Computed values

[DFT (LDA)] Cr1 Ir4 Ru1 in Amm2: density of states within about 0.4 eV of the Fermi level = 0.854 states/eV per atom
[DFT-HSE06] Mg2 Rh1 Si1 in P6_3/mmc, neutral missing Si atom (v(Si)), 32 atoms per supercell (remark: doubtful): density of states within about 0.4 eV of the Fermi level = 0.244 states/eV per atom
[r²SCAN+rVV10] C1 Si2 in I-4m2, neutral missing Si atom (v(Si)) (next to 2 C), 54 atoms per supercell: density of states within about 0.4 eV of the Fermi level = 0.105 states/eV per atom
[HISS] La2Pd5P2 in P4/mmm, neutral C interstitial, 36-atom cell: density of states within about 0.4 eV of the Fermi level = 0.239 states/eV per atom